Calculated properties

Crystal & Symmetry & Method & Remark & Energy of mixing from CdZn2STe2 and CdZn2SSe2 in the P3m1 structure [meV/atom] \\
\hline
Zn2CdSTeSe & Cm & r2SCANh & doubtful: it includes the strain energy of another functional's geometry & 7.180 \\